Computed values

When Bi substituting for Si in 3C-silicon carbide (N_defect = 1e20 cm^-3, charge state +1, free-carrier scattering omitted) is calculated with HSE06 (partly with r²SCAN force constants) + T-matrix and Boltzmann transport (remark: the same calculation in r2SCAN missed its lab check on dopants that give free carriers; the defect's scattering is probably a little low; from a small supercell, whose images affect the defect strongly), the reduction of the lattice thermal conductivity at 300 K is 68 % and the added thermal resistivity at 300 K is 3.9 m K/kW.